| formula | method | height of Ga above the clean surface's top atoms [Å] | displacement of Ga from the lattice site [Å] | distance from Ga to the nearest Ru [Å] | Bader charge of Ga [e] | largest displacement of a host atom [Å] |
|---|---|---|---|---|---|---|
| Ru(10-11) with one Ru atom 0.3 Å below the surface replaced by Ga | rev-vdW-DF2 | -0.03 | 0.27 | 2.64 | 0.28 | 0.07 |